First-principles data

At the HSE06 hybrid DFT level, LiCu5HfWTe8 in Imm2 shows a calculated energy band gap of 1.21 eV.
At the HSE06 hybrid DFT level, ZnBeSi2N4 in P21 shows a calculated smallest direct gap of 6.04 eV, a mass density of 4.16 g/cm^3 and an energy relative to competing phases of 43 meV atom⁻¹.
According to r2SCAN meta-GGA, Bi6 Cd1 Cs4 Ga12 P4 in #217 has a B0 of 47 GPa.
According to r2SCAN meta-GGA, the (110) face of Pt1 Zn4 in #63 has a work function φ of 4.13 eV.
According to DD-RSH-CAM with spin-orbit coupling, GaVO4 (gallium orthovanadate) in #20 has a calculated smallest vertical gap relative to the band gap Eg, both from DD-RSH-CAM of 0.15 eV.
When GaSe (hexagonal, layered) is measured, the density is 5.03 g/cm³. At the r²SCAN+rVV10 level, delta-GaSe in P63mc shows a mass density of 5.03 g/cm^3, an energy relative to competing phases of -90 meV atom⁻¹ and a cohesive energy (E_coh) of 3.54 eV/atom.
According to r2SCAN meta-GGA, Fe1 H6 Li1 Lu1 in #216 has a B0 of 82 GPa.
When MnPd3 (long-period Cu3Au-type superlattice, I4/mmm) is measured, the ordered moment is 4.1 μB (powder, for Mn, neutron diffraction). According to r2SCAN meta-GGA, MnPd3 in P63/mmc has a maximum on-site magnetic moment of 4.20 Bohr magnetons, a μ_0M_s of 0.98 T, a magnitude of the spin polarisation P at the Fermi energy of 68 % and an energy gain of the FM state over the most stable alternative spin configuration of 11 meV per magnetic atom.
According to HSE06 hybrid DFT, Cl9 Cs3 Rh2 in #194 has a calculated energy band gap of 3.11 eV.
According to r2SCAN meta-GGA, F6 Ge2 Zn1 in #147 has a mass density of 3.51 g/cm^3, an energy relative to competing phases of 40 meV atom⁻¹ and a cohesive energy (E_coh) of 3.93 eV/atom.
According to r2SCAN meta-GGA, Pb1 Pt1 Ti6 in #210 has a modulus of rigidity (G) of 75 GPa and a Young's modulus (Y) of 190 GPa.
According to r2SCAN meta-GGA, Al1 Cu3 Ge1 S5 in #9 has an E_form of -0.64 eV/atom.
At the r2SCAN meta-GGA level, the (110) face of Al1 Ru4 Si3 in #229 shows a surface formation energy of 2.03 J m⁻².
According to r2SCAN meta-GGA, Ba1 La1 Mg1 O6 Ta1 in #12 has a calculated energy band gap of 4.45 eV.
At the r²SCAN+U level, CaNpO4 (calcium neptunate) in #12 shows a magnetic moment of 0.17 μ_B/atom.
According to r2SCAN meta-GGA, Ru4 Si3 Zn1 in #125 (non-spin-polarized) has a volume per atom of 12.6 Å3/atom.